Computed values

| compound | space group | theory | result |
|---|---|---|---|
| orthorhombic AgCaSi3Yb | No. 69 | r2SCAN meta-GGA | nearest neighbours (Si–Si) 2.31 Å; nearest neighbours (Ag–Si) 2.45 Å; nearest neighbours (Yb–Si) 3.09 Å; nearest neighbours (Ca–Ag) 3.17 Å |
| rhombohedral C2HfSc2 | No. 166 | r2SCAN meta-GGA | states at Fermi level with spin-orbit coupling 0.41 per eV per atom; cohesive energy with spin-orbit coupling 6.63 eV/atom |
| Ga3AlO6 | R-3 | r2SCAN shifted to the HSE06 gap | refractive index at long wavelengths 1.86; electronic permittivity 3.48; refractive index at 589 nm 1.89; birefringence at long wavelengths 0.024; birefringence at 589 nm 0.024; Abbe number 57 |
| orthorhombic Ir5Ni | No. 65 | r2SCAN meta-GGA | mean interband ε2 from 800 to 2500 nm 103 |